{"formula": "SrTe₃", "sg": "No. 113", "case": "(100)-oriented surface, 3.9 Å film", "xc": "HISS", "ionization energy [eV]": 5.20}
{"formula": "NbPdSi", "sg": "No. 62", "case": "gold on the palladium site, 1 in 8", "xc": "r²SCAN", "density of states within about 0.4 eV of the Fermi level [states/eV per atom]": 0.516}
{"formula": "Ir5CoAl4", "sg": "P4/mmm", "case": "(110) surface, 8.4 Å film", "xc": "r²SCAN", "net moment [μB/atom]": 0.30}
{"formula": "HgZn2SSe2", "sg": "Cm", "xc": "HSE06", "shortest distance between two atoms [Å]": 2.350}
{"formula": "Cl₆LiRbSn", "sg": "No. 149", "xc": "r²SCAN", "computed smallest direct gap [eV]": 3.612}
{"formula": "LaNiCuGa", "sg": "R3m", "case": "(11-20) surface, 4.2 Å film", "xc": "HSE12s", "work function [eV]": 3.66}
{"formula": "CaRh2Al2", "sg": "P4/nmm", "xc": "r²SCAN", "lattice constant a [Å]": 4.280, "lattice constant c [Å]": 9.828}
{"formula": "AuCo₂Hf₅", "sg": "No. 140", "case": "neutral hafnium-on-cobalt antisite defect, 32-atom cell, from the pure elements", "xc": "PBEsol", "defect formation energy [eV]": 2.08}
{"formula": "Al₃Cu₂NiSc₂Zr", "sg": "No. 38", "xc": "PBEsol", "density of states within about 0.4 eV of the Fermi level [states/eV per atom]": 0.659}
{"formula": "NpAs2", "sg": "P4/nmm", "case": "(100) surface, 3.9 Å film", "xc": "PBEsol", "mean distance to the nearest neighbour [Å]": 2.670, "distance between the film's outermost nuclei [Å]": 2.721, "shortest distance between two atoms [Å]": 2.581}
{"formula": "As₄In₇P₃", "sg": "No. 44", "case": "neutral arsenic-on-indium antisite defect (site 2 of 4), 28-atom cell, from the pure elements", "xc": "PBEsol", "defect formation energy [eV]": 1.65}
{"formula": "GeHgSe", "sg": "No. 156", "xc": "WC", "density of states within about 0.2 eV of the Fermi level [states/eV per atom]": 0.244, "mean Fermi velocity [10⁵ m/s]": 7.713}